LaSiBO$_5$ in P3$_1$21 | Boltzmann equation in the hybrid HSE06 | proportion of lattice thermal conductivity due to interband phonon tunnelling at room temperature (Boltzmann transport, HSE06) 8.81 % | ratio of κ$_L$ along the most conductive direction to that along the least conductive at room temperature (Boltzmann transport, HSE06) 1.75 | κ$_L$ along the lowest-κ direction at room temperature (HSE06, BTE) 3.39 W/(m·K) | mean phonon Γ/ω (HSE06, 300 K) 1.6 % | HSE06-BTE ⟨κ$_l$⟩ at room temperature 4.24 W/(m·K)
AsTe in Fm$\bar{3}$m | DFT (PBEsol) | logarithmically averaged phonon energy ħω_log 11.5 meV | intrinsic London penetration depth 24 nm | superconducting coherence length in the clean limit 171 nm | spread of SC gap Δ(k) over the FS 35 % | λ⟨ω²⟩ 136 meV²
Cu2ZnSiSe2S2 in C2 | r2SCAN meta-GGA | V/N 19 Å3/atom
Ra$_4$OF$_6$ in P4$_2$/nmc, temperature: 300, mass of: Ra, mass: 40.1 | Boltzmann equation in r2SCAN, with Ra's mass set to 40.1 | off-diagonal share of the phonon thermal conductivity at room temperature from r2SCAN Boltzmann transport with one atomic species assigned a different mass 11.40 % | relative weight of four-phonon processes in the scattering of heat-conducting phonons at room temperature after changing the mass of one atomic species (r2SCAN Boltzmann transport) 9.4 % | phonon mean free path at 50% cumulative lattice thermal conductivity at room temperature (BTE, r2SCAN, one element's mass changed) 22.2 nm | a-axis lattice thermal conductivity κ$_{lat}$ at room temperature with mass substitution on one element (r2SCAN, phonon BTE) 4.84 W/(m·K) | b-axis lattice thermal conductivity at room temperature (BTE, r2SCAN) with the atomic mass of one element changed 4.84 W/(m·K) | κ$_L$ along c at room temperature (r2SCAN BTE, mass of one atomic species changed) 4.26 W/(m·K)
CdZn4Se4S in Imm2 | ensemble Monte Carlo (on r2SCAN's valleys corrected by HSE06) | electron velocity roll-off from the peak field E$_p$ to 2E_p 35 % | electron v$_d$,max 1.90 10⁷ cm/s | electric field to reach 90% of the maximum electron drift velocity 27 kV/cm | Monte Carlo electron mobility along the field 790 cm²/Vs | electric field at peak electron drift velocity 34 kV/cm | electron ⟨E⟩ at 100 kV/cm 1.235 eV
SiTe in Cmc2$_1$ | r2SCAN+rVV10 | d$_h$ 9.1 pC/N | lowest eigenvalue of the piezoelectric strain tensor d$_{3jk}$ (field along polar axis 3) -2.03 pC/N | maximum shear-mode piezoelectric charge coefficient 21.8 pC/N | maximum thickness-shear mode (TSM) coupling k² 3.5 %
Hf2ZnN in Cmcm | the Boltzmann equation for a metal (r2SCAN, scaled by Ziman's formula, with PBEsol's spin-orbit correction) | r2SCAN Ziman electron-phonon resistivity at 77 K, SOC-corrected where applicable 11.30 μΩ·cm
CsNaZnTe2 in C2/c | DD-r2SCANH with spin-orbit coupling | excess of the smallest direct bandgap over the fundamental bandgap at the DD-r2SCANH level 0.00 eV
Cu$_2$HgSiSe$_3$S in Cm | r2SCAN meta-GGA | κ$_L$ along a at room temperature (BTE, r2SCAN) 1.37 W/(m·K) | b-axis lattice thermal conductivity at room temperature from the Boltzmann transport equation with r2SCAN 1.35 W/(m·K) | κ$_L$ along c at room temperature (r2SCAN-BTE) 1.14 W/(m·K) | κ-weighted median phonon MFP (r2SCAN, BTE, 300 K) 56.8 nm | average lattice thermal conductivity κ$_L$ at room temperature without isotope scattering (Boltzmann transport equation, r2SCAN) 1.25 W/(m·K) | four-phonon contribution to the total scattering rate of heat-carrying phonons at room temperature (BTE, r2SCAN) 23.8 %
Mg3UN4 in Cmmm | r2SCAN meta-GGA | bulk modulus B 154 GPa
HfNi2 in I4/mmm | r2SCAN meta-GGA | degree of current spin polarization (negative when minority-spin dominated) 0.00 % | lowest plasma frequency ω$_p$ along any direction 3.23 eV | maximum plasma frequency over all directions 5.25 eV | resistivity–mean free path product 9.5 10⁻¹⁶ Ω m² | (ρλ)_min (best transport axis) 7.5 10⁻¹⁶ Ω m² | worst-axis ρλ product 20.2 10⁻¹⁶ Ω m²
Ge(TeO$_3$)$_2$ in P2$_1$/c | r2SCAN meta-GGA | κ$_L$ along a at room temperature (BTE, r2SCAN) 11.23 W/(m·K) | b-axis lattice thermal conductivity at room temperature from the Boltzmann transport equation with r2SCAN 4.57 W/(m·K) | κ$_L$ along c at room temperature (r2SCAN-BTE) 7.33 W/(m·K) | κ-weighted median phonon MFP (r2SCAN, BTE, 300 K) 59.7 nm | average lattice thermal conductivity κ$_L$ at room temperature without isotope scattering (Boltzmann transport equation, r2SCAN) 7.48 W/(m·K) | four-phonon contribution to the total scattering rate of heat-carrying phonons at room temperature (BTE, r2SCAN) 6.0 %
Sc$_2$TiN$_2$ in Immm | r2SCAN meta-GGA | calculated energy gap 0.0 eV
Ba$_3$Sc$_2$F$_{12}$ in Immm | HSE06, on the structure from r2SCAN, of the electrons alone, at long wavelengths | optical birefringence from the HSE06 hybrid functional 0.030 | n (HSE06) 1.476
Ti$_4$GaC$_3$ MAX phase | r2SCAN meta-GGA | ρ$_{calc}$ 5.18 g/cm3 | decomposition energy (negative if stable) -3 meV/atom | atomisation energy per atom 6.49 eV per atom | DOS at E$_F$ 0.22 per eV per atom
ordered Mg$_{0.75}$Zn$_{0.25}$Se in P$\bar{4}$3m | r2SCANh | ε(0) 7
Ba$_2$NiTeO$_6$ in R$\bar{3}$m | r2SCAN meta-GGA | ΔE$_f$ -2.1 eV per atom
Sb$_3$Se$_4$ in R$\bar{3}$m | r2SCAN, for the best-conducting or the mean polarisation (remark: above a zero of ε1 at 1.03 eV that is too damped to count) | lowest plasmon energy (best-conducting or mean polarization) 7.39 eV
Y$_2$NiP$_2$ in P6$_3$/mmc, (10$\bar{1}$2)-oriented surface, no spin | r2SCAN meta-GGA | E$_{surf}$ 1.4 J/m^2
Bi$_3$AsSe$_3$ in R3m | HSE06 hybrid DFT | V/N 29 Å3/atom
ordered MgSe$_{0.8}$S$_{0.2}$ in I$\bar{4}$m2 | HSEsol | ε(0) 7
Ta$_5$Si$_3$N in P6$_3$/mcm, (10$\bar{1}$1)-oriented surface | r2SCAN meta-GGA | E$_{surf}$ 2.3 J/m^2
LaCuZn in Imma | r2SCAN meta-GGA | ΔE$_f$ -0.2 eV per atom
Hf$_5$VSi$_4$ in P4/m, (120)-oriented surface | r2SCAN meta-GGA | E$_{surf}$ 2.4 J/m^2
La$_4$N$_3$H in Cmmm | Meep, on r2SCAN | 248 nm extinction ratio as a wire-grid polarizer 31.5 dB | wire-grid polarizer transmittance at 248 nm 45 %
popovite (Cu$_5$O$_2$(AsO$_4$)$_2$) | r2SCAN+U, with HSE06's ε∞ | top of the phonon spectrum at Γ with the LO–TO correction applied 896 cm⁻¹ | static birefringence 0.639
Ca$_2$BeN$_2$ in P2$_1$/c | r2SCAN meta-GGA | ρ$_{calc}$ 2.98 g/cm3 | decomposition energy (negative if stable) 86 meV/atom | atomisation energy per atom 4.58 eV per atom
Mg$_2$MnAsO$_6$ in P1 | r2SCAN+U | calculated energy gap 1.4 eV
B20 OsSi | PBEsol, on the structure from r2SCAN | PBEsol high-frequency dielectric constant 24.30
Mg3WO6 in R-3 | HSE06 hybrid DFT | calculated minimum direct band gap 4.91 eV
ScIn(BO$_3$)$_2$ in R$\bar{3}$ | r2SCAN meta-GGA | net magnetic moment μ 0.0 μB per atom
half-Heusler LiZnAs in F-43m | an optimally tuned hybrid (PBE-based, with a spin-orbit correction) | calculated energy difference ΔE$_g$ between the smallest direct and fundamental band gaps using the optimally tuned (OT) hybrid 0.00 eV